Simulation summary

According to HSE, LaPtSb (space group P6₃mc, #186) has a volume of 25.2 A^3/atom.
According to r²SCAN, AlFe₂Si (space group Fm3̄m, #225) has a ΔHf of -0.25 eV/atom.
According to r²SCAN+rVV10, TlGa2F9 (space group P321) has a volume of 12.2 A^3/atom.
According to r²SCAN, Ge₂LiMgNi₄ (space group P4/mmm, #123) has a ΔHf of -0.27 eV/atom.
According to r²SCAN, VTc2Si (space group Fm-3m) has a magnetic moment of 0.00 μB/atom.
At the GGA-PBE level, Cs2Ba2Cu3F12 (space group C2/m) shows a calculated direct band gap of 1.00 eV.
According to r²SCAN+rVV10, KTcBr5 (space group C2/m) has a volume of 29.7 A^3/atom.
According to r²SCAN linear response, Monte Carlo, infinite-layer LaNiO₂ has a Néel point calculated by the linear-response method of 243 K.
According to r²SCAN+rVV10, Ga₃GdNiZn (space group Pmma, #51) has a magnetic moment of 0.00 μB/atom.
According to r²SCAN, OS₂V₂ (space group I4/mmm, #139) has a volume of 17.3 A^3/atom.
At the r²SCAN+U level, vanadium monoxide (VO) (space group P3m1, #156) shows a magnetic moment of 0.00 μB/atom.
According to GGA-PBE, LiMnO₄Ti (space group C2/c, #15) has a ΔHf of -2.36 eV/atom.